[HSE] Cu₂Hg₄Al₂TeSe₇ (Pm) (remark: doubtful: it includes the strain energy of another functional's geometry): mixing energy relative to CuHg₂AlTe₄ and CuHg₂AlSe₄ in the Pmn21 structure = 8.591 meV atom⁻¹